r2SCAN ΔSCF on r2SCAN+rVV10 geometries gives a surface Hf atom (bonded to 6 O, and to Cl of the adsorbate; 1.3 Å below the adsorbate-free surface's top heavy atom; one of 4 alike) beside reacted PCl3 (split into Cl2P (on Hf and O) and Cl (on Hf)) on bare monoclinic HfO2(-111) (coverage 0.76 per nm²) (remark: its lab check passed, but had no case like this; its calibration, in a metal, may not carry over; other products may be lower; less sure for a transition metal in a compound) a core-level Hf 4f7/2 binding energy (from the vacuum level of the adsorbate-free surface, calibrated to one measured line) of 21.71 eV.